First-principles data

RPBE + transition-state theory with a kT/h prefactor gives a Si dangling bond (backed by three O) near the interface of SiO2 on Si(001) (model 3) (3.6 Å into the amorphous SiO2 from interface 2, total charge 0, reaction: Si-H + HCl → Si-Cl + H2) (remark: one path at one site in one model; not checked against measurements) a log10 of the zero-point-energy-corrected forward reaction frequency in Hz (s⁻¹) at 125 °C of -4.8, a log10 of the zero-point-energy-corrected forward reaction frequency in Hz (s⁻¹) at 400 °C of 2.6, a log10 of the ZPE-corrected reverse rate constant in s⁻¹ at 125 °C of -10.5 and a log10 of the ZPE-corrected reverse rate constant in s⁻¹ at 400 °C of -0.7.
HISS + transition-state theory with a kT/h prefactor gives an O vacancy near the interface of nitrided SiO2 on the polar faces of 4H-SiC (2.1 Å into the amorphous SiO2 from interface 1, the Si face, (0001), of 4H-SiC against nitrided SiO2, total charge 0, reaction: Si-Si + HF → Si-F + H-Si) (remark: one path at one site in one model; an end point may not be fully relaxed; not checked against measurements) a log10 of the zero-point-energy-corrected forward reaction frequency in Hz (s⁻¹) at 125 °C of 1.3, a log10 of the zero-point-energy-corrected forward reaction frequency in Hz (s⁻¹) at 400 °C of 6.3, a log10 of the ZPE-corrected reverse rate constant in s⁻¹ at 125 °C of -32.3 and a log10 of the ZPE-corrected reverse rate constant in s⁻¹ at 400 °C of -13.6.